When Sn on Ga's site next to a vacancy of Ga in zinc-blende GaAs [F-43m] (charge 0, spin 1, about Cs symmetry, nucleus: As with 3 Ga at 2.44 to 2.46 Å, with the most spin) is calculated with HSE06 (remark: probably depends on the cell's size; the isotropic part lacks core polarization; in a test radical the isotropic part was over 25% off the all-electron value), the A_iso(⁷⁵As) is 182 MHz and the ⁷⁵As anisotropic HFCC (A∥ − A_iso)/2 is 65.9 MHz.